crystal  space group  method  result
monoclinic Sr2CuGa  P2_1/m  r²SCAN  cell volume per atom 30 Å3/atom
rhombohedral ZnNi2IrO6  R3  r²SCAN+U  electron DOS effective mass 2.6 m_e; 300 K effective density of conduction-band states NC 1.1e+20 cm^-3; energy distance to the next-lowest conduction band with the same spin orientation 0.39 eV; opposite-spin CB edge relative to the overall CB minimum 2.64 eV; hole eff. mass 2.3 m_e; DOS effective mass m*_DOS (holes) 4.4 m_e
BaPdPt2In4  R-3m  r²SCAN  electron occupation of the 5s subshell per indium atom 1.2; occupied In 5s band center relative to the Fermi level -5.76 eV; electron occupation of the 5p subshell per indium atom 2.2; occupied In 5p band center relative to the Fermi level -3.32 eV
triclinic C18H14O2  P-1  r²SCAN+rVV10  energy above the convex hull 164 meV/atom; E_coh per atom 5.33 eV/atom; mass per unit volume 1.43 g/cm^3
monoclinic BiGaO3  Cm  r²SCAN  VB1–VB2 splitting 1.16 eV
MgMnTi(PO4)3  Cc  r²SCAN+U  nearest-neighbour P–O distance 1.49 Å; nearest-neighbour Mn–O distance 1.86 Å; nearest-neighbour Ti–O distance 1.86 Å; nearest-neighbour Mg–O distance 2.05 Å
EuRhO3  Pnma  r²SCAN  elastic stiffness C44 46.1 GPa; elastic stiffness C55 104 GPa; elastic stiffness C66 80.6 GPa
orthorhombic Hf7As2P2  Imm2  r²SCAN  electron occupation of the 5d subshell per hafnium atom 3.2; occupied Hf 5d band center relative to the Fermi level -2.35 eV; electron occupation of the 4s subshell per arsenic atom 1.4; occupied As 4s band center relative to the Fermi level -11.92 eV; electron occupation of the 4p subshell per arsenic atom 3.7; occupied As 4p band center relative to the Fermi level -4.00 eV
Ca2NiRh3  R-3m  r²SCAN  ΔEf -0.4 eV/atom
tetragonal FeNi2Rh  I4/mmm  r²SCAN  DOS at EF 0.38 per eV per atom
orthorhombic SrCu2Zn5  Immm  r²SCAN  elastic stiffness C11 86.4 GPa; elastic stiffness C12 51.7 GPa; elastic stiffness C13 49.4 GPa; elastic stiffness C22 120 GPa; elastic stiffness C23 45.6 GPa; elastic stiffness C33 87.8 GPa
monoclinic ordered K1.5Li0.5PdO3  C2/m  r²SCAN  energy above the convex hull 6 meV/atom; E_coh per atom 3.65 eV/atom; mass per unit volume 4.81 g/cm^3
YZrCu4  P4/mmm  r²SCAN  ΔEf -0.1 eV/atom
orthorhombic Sc2HfRu3Ge3  Amm2  r²SCAN  nearest-neighbour Ru–Ge distance 2.47 Å; nearest-neighbour Sc–Ge distance 2.73 Å; nearest-neighbour Hf–Ge distance 2.76 Å
tetragonal LaMnCuC  P4/nmm  r²SCAN  interband ε2 at 0.5 eV 42; interband ε2 at 0.75 eV 39; interband ε2 at 1 eV 34; interband ε2 at 1.25 eV 32; interband ε2 at 1.5 eV 26; interband ε2 at 2 eV 17
Sc3ZnAl3  Imm2  r²SCAN  mean Bader basin volume V_Bader of Sc 13.2 Å3; mean Bader basin volume V_Bader of Zn 24.2 Å3; mean Bader basin volume V_Bader of Al 23.2 Å3
Mn2WO5  C2/c  HSE  calculated E_gap 2.6 eV
orthorhombic Cs2LiInAs2  Ibam  r²SCAN+rVV10  electron effective mass 0.59 m_e
triclinic C14H6N2O4  P-1  r²SCAN+rVV10 shifted to the HSE06 gap  long-wavelength refractive index 2.04; ε∞ 4.17; index of refraction at 589 nm 2.29; double refraction at long wavelengths 0.734; birefringence at 589 nm 1.110; direct absorption onset at α = 1 μm⁻¹ 2.49 eV
orthorhombic RbCdVF6  Imma  r²SCAN+U  ΔEf -3.0 eV/atom
orthorhombic MgGaF5  Immm  r²SCAN  electric field gradient Vzz at Mg -3.58 ×10²¹ V/m²; EFG asymmetry (Mg) 0.56; absolute value of eQV_zz/h at the magnesium nucleus 17.2 MHz; highest zero-field quadrupole resonance frequency of the Mg nuclei 4.90 MHz; electric field gradient Vzz at Ga -1.17 ×10²¹ V/m²; EFG asymmetry (Ga) 0.06
trigonal Ca5Ta4O15  P-3m1  HSE  calculated E_gap 4.5 eV
CsNiCr2O8  P-1  HSE  max. abs. magnetic moment per Ni atom (within atomic spheres) 0.93 μ_B
Ruddlesden-Popper Sr2HfO4  I4/mmm  r²SCAN shifted to the HSE06 gap  long-wavelength refractive index 1.89; ε∞ 3.58; index of refraction at 589 nm 1.92; double refraction at long wavelengths 0.033; birefringence at 589 nm 0.034; reciprocal dispersive power 42